Computed values

According to r2SCAN+rVV10//rev-vdW-DF2, the reaction Cu(P(CH3)3)(acac)* → Cu(acac)* + P(CH3)3* on Al-terminated θ-CuAl2(001) precovered with 16.4 H per nm² (1.83 nm² cell, acac: acetylacetonate) (remark: the same calculation in rev-vdW-DF2 missed its lab check on clean surfaces' barriers; the saddle has no imaginary mode on a rigid slab; the surface itself rearranges; the layer rearranges into a higher form than its reference, and a lower one may exist; may include a further rebuilding of the surface) has an E_a,app (from the gas-phase reactant) of -1.76 eV. According to HISS, O_i in the interfacial region of SiO2 on Si(110) (1.7 Å into the Si from interface 1, bonded to 2 Si at charge 0, bonded to 2 Si at charge -2, Fermi level at the VBM of Si, against O2 molecules) (remark: one site in one model; its rebonding leaves an atom further out short of a bond; its depth differs with its charge; not checked against measurements) has a formation energy, charge state -1 of 0.90 eV and a formation energy, charge state -2 of 2.20 eV.